Formula & Space group & Case & Method & Remark & log₁₀ of the permeability Φ (atoms m⁻¹ s⁻¹) at 100 °C & log₁₀ of the permeability Φ (atoms m⁻¹ s⁻¹) at 400 °C & log₁₀ of the permeability Φ (atoms m⁻¹ s⁻¹) at 800 °C \\
\hline
Ta4N5 & I4/m & O migration by the interstitial mechanism, in the fastest direction, along [001], under 1 bar each of H2O and H2, as if the solution stayed dilute and no compound formed & r2SCAN + harmonic transition-state theory & not checked against measurements & -46.0 & -16.5 & -2.7 \\
tetragonal IrO$_{2}$ & P4$_{2}$/mnm, No. 136 & diffusion of interstitial S, in its stable configuration S displaces O and occupies its site, along [001], where diffusion is fastest, H$_{2}$S and H$_{2}$ partial pressures of 1 bar each, dilute limit assumed, compound formation neglected & PBEsol + harmonic transition-state theory on rescaled r2SCAN geometries and vibrations & not checked against measurements & -53.6 & -21.0 & -5.7 \\